DFT results

Sc$_3$Se$_4$ in C2/m, (001) surface plane, Se-terminated, with Sc beneath by r2SCAN => surface energy 0.45 J/m²